Simulation summary

Formula; System; Functional; Remark; Result
Sn in place of one Ir atom 4.6 Å below the stepped Ir(211) surface; -; rev-vdW-DF2; -; "Δz of Sn from the topmost clean-surface atoms (positive outward) -4.57 Å; Δr(Sn) relative to the lattice site 0.03 Å; nearest-neighbor Sn–Ir distance 2.76 Å; Bader effective charge of Sn 1.04 e; maximum displacement of the host atoms 0.08 Å"
pristine Mo(110); "C atom (in C3H9Si; bonded to 3 H and Si) of the adsorbed product of the step SiHMe3 → SiMe3* + H*, surface coverage 0.89 nm⁻²"; r2SCAN on r2SCAN+rVV10 geometries; the product may have lower forms; "ground-state Bader charge of C -0.71 e; C Bader charge (core-hole state, incl. hole charge) -1.39 e; number of electrons gained by the adsorbate on core-hole formation from Bader analysis, which overestimates the charge transfer 0.53"
gaseous IrHF; name: fluorohydridoiridium; ωB97M-V//ωB97X-D3(BJ); a ground state's spin is unsure; "Ir 5d contribution to the orbital from which the electron is removed in vertical ionisation 88 %; F 2p contribution to the orbital from which the electron is removed in vertical ionisation 11 %; rms radius of the hole orbital for vertical ionization 1.1 Å"
defect complex of W_In and H near the interface of amorphous HfO₂ on amorphous In₃GaZn₂O₈; 6.6 Å into the a-In₃GaZn₂O₈ from interface 1; r2SCAN meta-GGA; "one site in one model; shallow levels aren't counted"; stable charge state q for any E_F in the a-In₃GaZn₂O₈ gap 4 e
amorphous 1:2:1 indium-gallium-zinc oxide; "Ga atom (neighbours O at 1.85, 1.96 and 1.99 Å; H at 1.55 Å; nearest metal Zn at 3.15 Å; 1.55 Å from the defect) at an O vacancy holding one H (charge +1; as H on metal; the missing O was bonded to 3 Ga; nearest metals Ga at 1.7 Å, Ga at 2.7 Å, Zn at 3.2 Å, Ga at 3.3 Å and Zn at 3.5 Å)"; HSE06 ΔSCF on r2SCAN geometries; "not checked against measurements; a learned potential made the glass; without the cell's charged background, about 0.2 eV higher per unit of positive charge"; Ga 2p binding energy relative to the average for gallium in the defect-free film 0.16 eV
Al₂O₃-covered, indium-terminated InP(001); "In atom (bonded to 1 H at 1.74 Å, 1 O at 2.14 Å and 2 P at 2.56 to 2.63 Å; 0.5 Å into the InP from the interface) in a stack"; HSE06 hybrid DFT; one small model of the interface; In IAO charge (ground state) 0.62 e
B at the Ru/TiN coincidence phase boundary, (0001) plane of Ru against the Ti-terminated (111) plane of TiN; one solute atom per 1.01 nm², with TiN strained 0.3% and 0.3% to fit a 16:13 surface-cell match at 13.9° rotation; RPBE; "the same calculation in r2SCAN missed its lab check; an idealized interface, with no sites tried inside the TiN; the conductor would break within itself first"; change in Griffith work of interfacial separation per solute atom (Rice-Wang, negative if embrittling), solute on the ruthenium fracture surface 0.03 eV
N_O in amorphous In-Zn oxide (In:Zn = 1:1); O position, pre-defect bond distances (Å): 1.95 (Zn), 2.07 (In), 2.08 (Zn), 2.14 (In), E_C − E_F = 0, ref. ½N₂ and ½O₂; HISS; "a learned potential made the glass; not checked against measurements, and a related check on crystals missed; one site in one model"; "defect formation energy E^f[X^q] for q = +1 6.85 eV; defect formation energy E^f[X^q] for q = -1 3.80 eV"
HCl-treated amorphous InGaZnO₄ (bare before treatment, 1.7 HCl/nm² adsorbed); surface unit cell of 1.16 nm²; r2SCAN+rVV10; "a rebuilt layer, which a real surface needn't reach; from a provisional projection; one patch of a glass that a learned potential made"; "mean ICOHP in the starting surface of the zinc–oxygen back bonds that remain intact, surface Zn subsequently bonded to 1 added Cl -2.17 eV; final-state average ICOHP of the unbroken back bonds to O of surface Zn atoms having 1 added Cl neighbours -1.78 eV"
N dangling bond (backed by two Si) with added H near the interface of SiO2 on Si3N4; 5.1 Å into the a-Si₃N₄ from interface 1; HSE06 hybrid DFT; one site in one model; M_tot (spin) for charge state 0 0.00 μB
gaseous HC3N⁺; doublet, cation of: cyanoacetylene; ωB97X-D3(BJ); -; "zero-point vibrational energy 0.714 eV; minimum harmonic frequency ω_min 206 1/cm; maximum harmonic vibrational wavenumber 3340 1/cm"
O vacancy with 2 added H atoms near the amorphous HfO₂/amorphous InGaZnO₄ interface; 0.8 Å into the a-InGaZnO₄ from interface 1; r2SCAN meta-GGA; "one site in one model; shallow levels aren't counted; the passivant doesn't stay bonded at the defect; includes a wider rearrangement of the stack"; stable charge state q for any E_F in the a-InGaZnO₄ gap 4 e
baddeleyite-type HfO₂; pair made of an O vacancy and an O vacancy, charge -3, spin 1/2, on the O site with 4 Hf at a mean 2.20 Å and the O site with 4 Hf at a mean 2.20 Å, about Ci symmetry, nucleus: Hf with 5 O at 2.09 to 2.38 Å, 3.17 Å from the atom with the most spin, mean of 2 alike; r2SCAN on HSE06 geometries; "hardly checked against measurements for such a metal; the orbital term is left out, and may be large; the isotropic part lacks core polarization"; "A_iso(¹⁷⁷Hf) 44.8 MHz; ¹⁷⁷Hf dipolar HFC A_dip (A∥ = A_iso + 2A_dip) -3.65 MHz"
SiGe (F-43m) with Tl on 6.25% of the Ge sites (1.5×10²¹ cm⁻³); ordered alloy, periodic array of neutral dopants, at the undoped r2SCAN lattice, no spin-orbit coupling; r2SCAN meta-GGA; not checked against measurements; p/N_A 1
bare silicon (001) wafer surface, 2×1 reconstructed; "reaction AsH3(g) → AsH2* + H* (dissociative adsorption; AsH2 goes to the Si atom and H to the Sn atom) at the two atoms of one dimer (bare Si and bare Sn), surface cell area 2.36 nm²"; transition-state theory on HSE06-D3(BJ)//r2SCAN+rVV10; "r2SCAN+rVV10 missed its lab check on barriers; a lower path may exist"; "log₁₀ of the rate of crossing the barrier from the gas, per free site, in s⁻¹, at p = 1 Torr and T = 400 °C 3.8; log₁₀ of the rate of crossing the barrier from the gas, per free site, in s⁻¹, at p = 1 Torr and T = 600 °C 3.5; log₁₀ of the rate of crossing the barrier from the gas, per free site, in s⁻¹, at p = 1 Torr and T = 800 °C 3.3; log₁₀ of the rate of crossing the barrier from the gas, per free site, in s⁻¹, at p = 1 Torr and T = 1000 °C 3.2; log10 of the surface reaction rate constant in s⁻¹, starting from the adsorbed state, at 400 °C 5.1; log10 of the surface reaction rate constant in s⁻¹, starting from the adsorbed state, at 600 °C 6.9"
a shorted capacitor of polar (Pca21) HfO2 (001) between IrAl(110) electrodes; 8 cation planes thick, CsCl-type IrAl strained to fit the film, abrupt single-domain model, polarization counted from cubic fluorite, planes counted from the interface that the polarization points away from; r2SCAN+rVV10; not checked against measurements; "DOS at the Fermi level in cation layer 7 0.0036 per eV per cation; DOS at the Fermi level in cation layer 8 0.053 per eV per cation"